DFT results

ScSbGe2Se5 [P3m1] / DFT (LDA) (remark: doubtful: it includes the strain energy of another functional's geometry) / Sc2Ge2Se5–Sb2Ge2Se5 mixing energy (P-3m1 endmembers as reference): -5.955 meV/atom